- SnSi5 in P3m1, trigonal, biaxial ε_∥ = -1%, (0001) plane: DFT (PBE) minimum optical phonon frequency ω_min at the Γ point (imaginary modes negative) 66.52 1/cm
- nickel(II) oxide in R-3m, rhombohedral: revPBE net magnetization 0.0 μ_B/atom
- MgSnAl4O8 in C2/m: DFT (PBE) (remark: doubtful) hole effective mass (harmonic mean over directions) 1.344 m₀
- CuPt-ordered In2PAs in R3m, rhombohedral, biaxial ε_∥ = -1.5%, (0001) plane: GFN1-xTB (tight binding) (remark: without LO-TO splitting) ω_max(Γ) 338 1/cm
- CrK2CsF6 in Fm-3m, cubic: PBE+U largest local spin magnetic moment μ_spin 2.920 Bohr magnetons
- WC-type niobium nitride, under +0.75% shear between [0001] and [1-100]: DFT (PBEsol) average nearest-neighbor distance ⟨d_NN⟩ 2.204 Å, shortest Nb–neighbor distance in the first coordination shell 2.204 Å, maximum distance from Nb to its first-shell neighbors 2.220 Å
- Bi6Se2Te7 in C2/m, monoclinic: r2SCAN+D3(BJ) electron effective mass m* 0.14 m₀
- NbKH3 in Pm-3m, cubic: DFT (PBE) lattice constant a 3.984 Å, ρ_calc 3.546 g/cm3, average nearest-neighbor distance ⟨d_NN⟩ 2.157 Å, shortest H–neighbor distance in the first coordination shell 1.992 Å, maximum distance from H to its first-shell neighbors 1.992 Å
- PtCoMn in I4mm, tetragonal, biaxial ε_∥ = +0.5%, (100) plane: SevenNet-0 (machine-learned potential) V/N 13 Å³ per atom
- sodium lanthanum titanate in Fm-3m, cubic, cell parameters taken from NaLaHf2O6: HSE06 hybrid DFT theoretical minimum direct energy gap 2.833 eV
- TiAlPbLaO6 in F-43m, cubic, +1% uniaxial deformation along [001]: MACE-MPA-0+D3(BJ) (machine-learned potential) V/N 12 Å³ per atom
- NaAuTe in P63/mmc, +1% uniaxial strain along [0001], other dimensions held: DFT (PBE) strain energy E_s 0.123 meV atom⁻¹, uniaxial normal stress (compression negative) 0.243 GPa
- tungsten dioxide in I41/amd, tetragonal: revTPSS N(E) within ~0.2 eV of E_F 0.286 states/eV per atom
- MoSeTe in P-6m2, hexagonal, biaxial ε_∥ = +1%, (0001) plane: PET-OMat-S+D3(BJ) (machine-learned potential) V/N 22 Å³ per atom
- AlGa2As3 in I-4m2, tetragonal: DFT (PBEsol) theoretical E_g 0.6 eV
- Ga2Ca3O5Cl2 in I4/mmm, tetragonal: PBE+D3(BJ) V/N 14 Å³ per atom
- Ga2CS in P3m1, trigonal, biaxial ε_∥ = +3.6%, (10-10) plane: DFT (PBEsol) (remark: doubtful) V/N 17 Å³ per atom
- NiCu2LiF7 in C2/c, monoclinic: r2SCAN meta-GGA largest local spin magnetic moment μ_spin 1.750 Bohr magnetons
- Ni6GeSi5 in Pmm2, orthorhombic, biaxial ε_∥ = -3.6%, (001) plane: GFN1-xTB (tight binding) (remark: doubtful: it relaxed to a cell whose proportions differ from the given one's by over 8%) strain energy E_s 13.66 meV atom⁻¹, average in-plane stress (σ_xx + σ_yy)/2 (tensile > 0) -5.026 GPa
- tungsten trisulfide in P6/mmm, hexagonal: GFN1-xTB (tight binding) V/N 28 Å³ per atom
- lithium scandate in Pnma, orthorhombic: r2SCAN0 theoretical E_g 7.1 eV
- Ti3NiSi4 in Pmm2: DFT (PBE) maximum distance from Ti to its first-shell neighbors 3.007 Å
- SnZrSe3Te, two-dimensional crystal, cell parameters taken from ZrTiSe3Te: r2SCAN meta-GGA (remark: doubtful) E_vac − E_F 5.0 eV
- rock-salt PbSe in Fm-3m, started as rocksalt: rVV10 formation enthalpy -0.6 eV atom⁻¹; vs observed: formation enthalpy = -102.9 kJ/mol, or -0.5332 eV/atom (298 K)